Computed values

According to r²SCAN, Y₃Ni₂Au [P4/mmm] has a density of states at the Fermi level of 0.67 per eV per atom.